Simulation summary

Compound & Space group & Case & Theory & Result \\
\hline
PbF3 & P42/m & - & HSE06+D3 & calculated VBM–CBM gap 3.56 eV \\
hexagonal Th$_5$Bi$_3$ & P6$_3$/mcm & (10$\bar{1}$2) facet & r2SCAN+rVV10 & work function 3.42 eV \\
monoclinic ordered Ba$_{0.5}$Sr$_{0.5}$C$_2$ & C2 & - & r²SCAN & shear modulus μ 12 GPa; Young modulus 33 GPa \\
orthorhombic YFeB$_2$ & Pnma & - & r²SCAN & average volume per atom 11.8 Å³ per atom \\